Computed values

## cubic cobalt zinc silicide Co₂ZnSi (Fm3̄m)
r2SCAN results
bulk modulus B_0: 214 GPa